| Formula | Symmetry | Case | Method | Remark | Result |
|---|---|---|---|---|---|
| Nb<sub>2</sub>P<sub>3</sub> | C2/m | - | r²SCAN | - | electronic DOS in a window of about ±0.2 eV centered on the Fermi energy 0.533 states/eV per atom |
| LiMgIr<sub>4</sub>Sn<sub>4</sub> | Pmm2 | - | r2SCAN+rVV10 | - | electronic DOS in a window of about ±0.2 eV centered on the Fermi energy 0.395 states/eV per atom |
| Ni8Zn | I4/mmm | - | r²SCAN | - | electronic DOS in a window of about ±0.2 eV centered on the Fermi energy 1.144 states/eV per atom; spin polarization near E<sub>F</sub> -70.23 %; largest local spin magnetic moment μ<sub>spin</sub> 0.615 μB |
| Ca<sub>5</sub>PdCu<sub>4</sub> | P4/mmm | - | OFR2 | - | electronic DOS in a window of about ±0.2 eV centered on the Fermi energy 0.606 states/eV per atom |
| CaS<sub>2</sub> (calcium disulfide) | P-3m1 | - | OFR2 | - | electronic DOS in a window of about ±0.2 eV centered on the Fermi energy 1.166 states/eV per atom; average v<sub>F</sub> 2.437 10⁵ m/s |
| CeZnIn | P6<sub>3</sub>/mmc | - | HSE | doubtful: the run may have ended in a false, metastable or unconverged electronic or spin state | electronic DOS in a window of about ±0.2 eV centered on the Fermi energy 0.568 states/eV per atom; spin polarization near E<sub>F</sub> 25.12 %; largest local spin magnetic moment μ<sub>spin</sub> 1.112 μB |
| In2Li2SrP2 | R-3m | - | rSCAN | - | electronic DOS in a window of about ±0.2 eV centered on the Fermi energy 0.147 states/eV per atom |
| Hf<sub>3</sub>CoNi<sub>2</sub>Si<sub>3</sub> | P3m1 | ε_[0001] = +4.5%, uniaxial | MS1 | - | electronic DOS in a window of about ±0.2 eV centered on the Fermi energy 0.613 states/eV per atom |
| Hf4N3 | C2/m | - | r²SCAN | - | electronic DOS in a window of about ±0.2 eV centered on the Fermi energy 0.344 states/eV per atom; arithmetic mean of the Voigt and Reuss shear moduli 126.7 GPa; Young's modulus (Voigt–Reuss–Hill average) 321.7 GPa; Poisson's ratio from the Hill-averaged bulk and shear moduli 0.269; v<sub>L</sub> (polycrystal) 5.437 km s⁻¹; transverse elastic wave velocity in the polycrystal 3.055 km s⁻¹ |
| Li<sub>2</sub>AgSb | Amm2 | - | MS-PBEl | - | electronic DOS in a window of about ±0.2 eV centered on the Fermi energy 0.331 states/eV per atom; average v<sub>F</sub> 3.682 10⁵ m/s |
| Fe<sub>7</sub>InN<sub>2</sub> | Fm-3m | under biaxial strain of +1.5% in the (001) plane | LDA | - | electronic DOS in a window of about ±0.2 eV centered on the Fermi energy 1.138 states/eV per atom; spin polarization near E<sub>F</sub> -20.60 %; largest local spin magnetic moment μ<sub>spin</sub> 2.938 μB |
| TaMoC<sub>2</sub> | P-6m2 | [0001], [11-20] shear strain component = +6.75% | MN15-L | - | electronic DOS in a window of about ±0.2 eV centered on the Fermi energy 0.466 states/eV per atom; average v<sub>F</sub> 3.880 10⁵ m/s |
| Co2Ag2Ru3 | Cm | - | GGA-PBEsol | - | electronic DOS in a window of about ±0.2 eV centered on the Fermi energy 1.161 states/eV per atom; spin polarization near E<sub>F</sub> -7.71 %; largest local spin magnetic moment μ<sub>spin</sub> 1.477 μB |
| Ir<sub>3</sub>PtCu<sub>2</sub> | P4mm | - | r²SCAN | - | electronic DOS in a window of about ±0.2 eV centered on the Fermi energy 0.992 states/eV per atom |
| Mg<sub>2</sub>ScTiIr<sub>2</sub>Zn<sub>2</sub> | P-4m2 | - | r2SCAN+SOC | - | electronic DOS in a window of about ±0.2 eV centered on the Fermi energy 0.598 states/eV per atom |
| rock-salt CdTe | Fm-3m | +1.6% uniaxial strain along [001], other dimensions held | rMS-RPBEl | - | electronic DOS in a window of about ±0.2 eV centered on the Fermi energy 0.466 states/eV per atom; average v<sub>F</sub> 5.420 10⁵ m/s; E<sub>strain</sub> 1.299 meV/atom; applied uniaxial stress (σ > 0 for tension) 1.181 GPa |
| NpAsTe | P4/nmm | ε_[001] = +3%, uniaxial | GGA-PBEsol | - | electronic DOS in a window of about ±0.2 eV centered on the Fermi energy 2.546 states/eV per atom; spin polarization near E<sub>F</sub> 92.77 %; largest local spin magnetic moment μ<sub>spin</sub> 3.427 μB; E<sub>strain</sub> 3.977 meV/atom; applied uniaxial stress (σ > 0 for tension) 1.917 GPa |
| TiCoNi<sub>2</sub> | P4/mmm | under biaxial strain of +2% in the (001) plane | WC | - | electronic DOS in a window of about ±0.2 eV centered on the Fermi energy 0.849 states/eV per atom; average v<sub>F</sub> 1.932 10⁵ m/s; spin polarization near E<sub>F</sub> -62.35 %; largest local spin magnetic moment μ<sub>spin</sub> 0.643 μB; E<sub>strain</sub> 8.484 meV/atom; mean in-plane stress (negative in compression) 5.834 GPa |
| Pd2CuGa | P4/mmm | - | SCAN | - | electronic DOS in a window of about ±0.2 eV centered on the Fermi energy 0.184 states/eV per atom; average v<sub>F</sub> 6.371 10⁵ m/s |
| Ni<sub>2</sub>AgCu<sub>3</sub>Al<sub>2</sub> | R3m | - | r²SCAN | - | electronic DOS in a window of about ±0.2 eV centered on the Fermi energy 0.379 states/eV per atom |
| Sc<sub>3</sub>RuCoGa<sub>4</sub> | P-6 | under biaxial strain of -1.6% in the (0001) plane | r²SCAN | - | electronic DOS in a window of about ±0.2 eV centered on the Fermi energy 0.546 states/eV per atom; E<sub>strain</sub> 5.070 meV/atom; mean in-plane stress (negative in compression) -2.988 GPa |
| Ru<sub>3</sub>IrCo<sub>3</sub> | R3m | - | GGA-PBEsol | - | electronic DOS in a window of about ±0.2 eV centered on the Fermi energy 1.191 states/eV per atom; spin polarization near E<sub>F</sub> -19.49 %; largest local spin magnetic moment μ<sub>spin</sub> 1.537 μB |
| Mo<sub>7</sub>Co | R-3m | - | GGA-PBEsol | not the ground state | electronic DOS in a window of about ±0.2 eV centered on the Fermi energy 0.943 states/eV per atom; spin polarization near E<sub>F</sub> -3.15 %; arithmetic mean of the Voigt and Reuss shear moduli 101.7 GPa; Young's modulus (Voigt–Reuss–Hill average) 270.7 GPa; elastic stiffness coefficient c<sub>11</sub> 409.0 GPa; elastic stiffness coefficient c<sub>12</sub> 205.8 GPa |
| BaLa2Ir | R-3m | - | LDA (VWN) | - | electronic DOS in a window of about ±0.2 eV centered on the Fermi energy 0.911 states/eV per atom |